crystal & symmetry & case & method & remark & result \\
\hline
tetragonal rutile VO2 & - & Sn-for-vanadium substitution, on 1 of 8 sublattice sites & vdW-DF-cx & doubtful: it includes the strain energy of another functional's geometry & substitution energy 3.54 eV \\
BaPt3 & R-3m & (11-20) surface, 4.5 Å film & optPBE-vdW & - & WF 4.65 eV \\
PdAu3Sn6 & P21/c & - & PBEsol & - & calculated Eg 0.00 eV \\
(001)-oriented EuNiSi2 surface & Cmcm & 6.0 Å thin film & r²SCAN & not the ground state & surface energy per unit area 1.37 J/m2 \\
MgZnSeTe & R3m & neutral Te vacancy, 28-atom cell, from the pure elements & PBEsol & - & defect formation enthalpy ΔHf 2.25 eV \\
VW2Si6 & I4/mmm & (110) surface, 9.0 Å film & vdW-DF3-opt1 & - & near-Fermi-level density of states (DOS, window half-width ≈ 0.2 eV) 0.647 states/eV per atom \\
(010)-oriented V5Cu surface & Cmmm & 6.0 Å thin film & r²SCAN & - & near-Fermi-level density of states (DOS, window half-width ≈ 0.2 eV) 1.840 states/eV per atom \\
HfTiV2Ge2 & I4mm & Mg-for-Ti substitution, on 1 of 5 sublattice sites & SG4 & - & near-Fermi-level density of states (DOS, window half-width ≈ 0.4 eV) 0.618 states/eV per atom \\
Rh3PtAl4 & Pmmm & - & LDA & - & near-Fermi-level density of states (DOS, window half-width ≈ 0.4 eV) 0.314 states/eV per atom \\
MgSc3Ir2 & P4/mmm & Ca-for-Mg substitution, on 1 of 4 sublattice sites & HSE06 & - & near-Fermi-level density of states (DOS, window half-width ≈ 0.4 eV) 0.353 states/eV per atom \\
K5H3F2 & C2/m & (010) surface, 7.7 Å film & PBEsol & - & E_vac − E_CBM 0.85 eV \\
Y2Sc2CSb2 & I4/mmm & - & HSE06 & - & near-Fermi-level density of states (DOS, window half-width ≈ 0.2 eV) 0.775 states/eV per atom \\
Cd2HgS3 & Cm & Se-for-S substitution (site 2 of 6), on 1 of 18 sublattice sites & HSE06 & doubtful: it includes the strain energy of another functional's geometry & substitution energy 0.04 eV \\
Mn2AgAl3 & P4/mmm & - & PBEsol & - & volume 13.7 A^3/atom \\
(11-20)-oriented SrLaZn2Si2 surface & P-3m1 & 8.4 Å thin film & r²SCAN & - & near-Fermi-level density of states (DOS, window half-width ≈ 0.2 eV) 0.443 states/eV per atom \\
TiVGe & P4/nmm & - & PBEsol & - & near-Fermi-level density of states (DOS, window half-width ≈ 0.4 eV) 0.596 states/eV per atom \\
Y5Ge2O12 & C2/m & - & HSE06 & - & near-Fermi-level density of states (DOS, window half-width ≈ 0.4 eV) 0.481 states/eV per atom \\
(10-10)-oriented Mn6Ge2P surface & P-62m & 16.4 Å thin film & HSE06 & - & WF 4.25 eV \\
BaIn2S2Se2 & Cccm & As-for-S substitution, on 1 of 8 sublattice sites & r²SCAN & doubtful & calculated largest gap near EF 1.371 eV \\
Hf2TiCrC4 & C2/m & - & r²SCAN & - & vL (polycrystal) 7.028 km s⁻¹; polycrystalline transverse sound velocity 4.254 km s⁻¹; θD^el 629.4 K \\
Co4AgAl5 & P4/mmm & (110) surface, 8.0 Å film & PBEsol & - & WF 4.85 eV \\
LiBaInCl6 & P312 & (11-20) surface, 13.1 Å film & BEEF-vdW & doubtful: it includes the strain energy of another functional's geometry & surface energy per unit area 0.25 J/m2 \\
Ta2W4Ga7B & C2 & - & PET-OMAD-S (machine-learned potential) & - & formation energy from the elements 0.24 eV per atom \\
PbSn2S2Se & P2_1 & neutral Se-on-S antisite defect, 24-atom host supercell, chemical potentials taken from the elemental phases & rev-vdW-DF2 & doubtful: it includes the strain energy of another functional's geometry & defect formation enthalpy ΔHf 0.24 eV \\